MoTa2W4 (space group Cm) was studied in r2SCAN meta-GGA, where its formation enthalpy equals -0.09 eV atom⁻¹.
Ta9Nb2 (space group C2/m) was studied in HSE06 hybrid DFT (remark: doubtful: it includes the strain energy of another functional's geometry), where its formation enthalpy equals -0.01 eV atom⁻¹.
Within r2SCAN meta-GGA, Ba2Sn2S5O (space group I4/mmm) is found to have a formation enthalpy of -1.34 eV atom⁻¹.
Within r2SCAN meta-GGA, Mg2Zn2Al (space group P4/mbm) is found to have a formation enthalpy of -0.04 eV atom⁻¹.
CdHg2STe3Zn (space group Amm2) was studied in DFT (PBEsol), where its formation enthalpy equals -0.28 eV atom⁻¹.
Within r2SCAN+SOC, Au4GeMg5 (space group P4/mmm) (remark: doubtful: it includes the strain energy of another functional's geometry) is found to have a formation enthalpy of -0.50 eV atom⁻¹.
Within DFT-LDA, Nb2S7TeW2 (space group P3m1) (remark: doubtful: it includes the strain energy of another functional's geometry) is found to have a formation enthalpy of -0.99 eV atom⁻¹.
Within r2SCAN meta-GGA, Cu8Ge (space group I4/mmm) is found to have a formation enthalpy of 0.01 eV atom⁻¹.
Ca2ZnNAs (space group P4/mmm) was studied in DFT-LDA (remark: doubtful: it includes the strain energy of another functional's geometry), where its formation enthalpy equals -0.98 eV atom⁻¹.
GdRhSi (space group Pnma) was studied in SevenNet-l3i5 (machine-learned potential), where its formation enthalpy equals -1.03 eV atom⁻¹.
CuSn3O4 (space group I4mm) was studied in HSE06+D3(BJ) (remark: doubtful: it includes the strain energy of another functional's geometry), where its formation enthalpy equals -1.09 eV atom⁻¹.
HfNi6Zn (space group P-6m2) was studied in MACE-MPA-0 (machine-learned potential), where its formation enthalpy equals -0.28 eV atom⁻¹.
Within DFT-LDA, BaTiAsPO8 (space group P3) is found to have a formation enthalpy of -2.70 eV atom⁻¹.
WPd4 (space group R-3m) was studied in HSE06 hybrid DFT (remark: doubtful: it includes the strain energy of another functional's geometry), where its formation enthalpy equals -0.03 eV atom⁻¹.
Within optB88-vdW, a freestanding sheet of GaHgITe (space group P3m1) (1 layer thick) (remark: doubtful: it includes the strain energy of another functional's geometry) is found to have a formation enthalpy of -0.43 eV atom⁻¹.
Within HSE06+D3(BJ), a sheet of TaTe2 (space group R3m) (1 layer) (remark: doubtful: it includes the strain energy of another functional's geometry) is found to have a formation enthalpy of -0.19 eV atom⁻¹.
Within r2SCAN meta-GGA, Ag5Pt3 (space group Cmmm) is found to have a formation enthalpy of 0.00 eV atom⁻¹.
Within MACE-MPA-0 (machine-learned potential), GeInN2Zr4 (space group P-6m2) is found to have a formation enthalpy of -1.13 eV atom⁻¹.
AuBa2Se (space group Pmmn) was studied in HSE06 hybrid DFT (remark: doubtful: it includes the strain energy of another functional's geometry), where its formation enthalpy equals -1.38 eV atom⁻¹.
Within HSE06 hybrid DFT, Pb4SSe3 (space group C2/m) is found to have a formation enthalpy of -0.59 eV atom⁻¹.
Within rev-vdW-DF2, CdHg5Mg2S8 (space group I-42m) (remark: doubtful: it includes the strain energy of another functional's geometry) is found to have a formation enthalpy of -0.58 eV atom⁻¹.
N4NbW2Zr (space group P-6m2) was studied in HSE06 hybrid DFT (remark: doubtful: it includes the strain energy of another functional's geometry), where its formation enthalpy equals -0.71 eV atom⁻¹.
Al2Lu3NSc3 (space group Fmm2) was studied in HSE06 hybrid DFT, where its formation enthalpy equals -0.66 eV atom⁻¹.
Within DFT (PBEsol), Al8Fe9In4 (space group P1) is found to have a formation enthalpy of -0.15 eV atom⁻¹.